DFT results

Calculations on Ba₂SrTi₃O₉ (space group P3̄m1) (uniaxial strain ε = -2% along [112̄0]) with DFT (PBE) (remark: doubtful) yield a mh* (harmonic average over directions) of 1.167 m_e.
Calculations on AgBiO2 (space group R-3m) with revPBE+D3(BJ) (remark: doubtful: the gap is so narrow that the bands may be crossed or inverted) yield a calculated direct band gap of 1.070 eV.
With HSE06@PBE, we obtain for Zn2GeSiN4 (space group P21) (+6.75% shear strain between [001] and [010]) a calculated bandgap of 4.01 eV.
With DFT (PBE), we obtain for LuAP (space group R3c) (keeping the InAlO₃ lattice) (remark: without LO-TO splitting) an ω_max(Γ) of 692 cm-1.
With PET-OMat-S (machine-learned potential), we obtain for In₄Ga₃As₇ (space group R3m) a VRH shear modulus G of 28.04 GPa, a Young's modulus E in the Hill approximation of 71.17 GPa, an elastic stiffness constant C11 of 92.28 GPa, an elastic stiffness constant C12 of 32.11 GPa, an elastic stiffness constant C13 of 27.33 GPa and an elastic stiffness constant C33 of 104.5 GPa.
With r2SCAN meta-GGA, we obtain for ZrMo₂N₃ (space group Immm) a ρ_calc of 8.221 g/cm3, an average distance from each atom to its closest neighbor of 2.149 Å, a unit-cell parameter a of 3.105 Å, a length of lattice vector b of 4.366 Å, a cell parameter along the c axis of 9.688 Å and an average Mo-site bond length (6 nearest neighbors) of 2.249 Å.
With PET-OMat-S (machine-learned potential), we obtain for Al₄PAs₂Sb (space group Pmm2) an E_form of -0.40 eV per atom.
Calculations on ordered Si₀.₅Ge₀.₅ (space group P3m1) (ε = +2% along [0001], all other strain components zero) with DFT (PBEsol) yield a minimum optical phonon frequency ω_min at the Γ point (imaginary modes negative) of 64.56 cm-1.
Calculations on Mg₁₀TlIn (space group C2) with revTPSS (remark: doubtful: it includes the strain energy of another functional's geometry) yield an E_form of -0.04 eV per atom.
With mBJ, we obtain for MgAlLuO₄ (space group I4mm) a calculated direct band gap of 3.556 eV.
Calculations on ThPt₂ (space group Fd3̄m) (keeping the ThIr₂ lattice) with r2SCAN meta-GGA (remark: doubtful: differences from other cells or methods may come from unequal k-meshes, smearings or other settings) yield a B0 of 232 GPa.
Calculations on a sheet of GeSe (+1% biaxial strain in its plane) with HSE06 hybrid DFT yield a calculated direct band gap of 3.248 eV.
With vdW-DF-C09, we obtain for Ba₂La₂CdO₆ (space group I4/mmm) (keeping the Ba₂La₂MnO₆ lattice) (remark: doubtful) an electronic density of states near the Fermi level (within about 0.4 eV) of 0.093 states/eV per atom.
Calculations on TiSiC₂ (space group P6₃mc) with DFT (PBEsol) yield a calculated direct band gap of 1.174 eV.
With DFT-LDA, we obtain for α-cristobalite GeO2 (space group P41212) (remark: doubtful: it includes the strain energy of another functional's geometry) a structural energy difference relative to the P63/mmc form of -153.5 meV per atom.
Calculations on SnPtSSe₃ (space group P3m1) with rev-vdW-DF2 yield an electronic density of states near the Fermi level (within about 0.2 eV) of 0.149 states/eV per atom.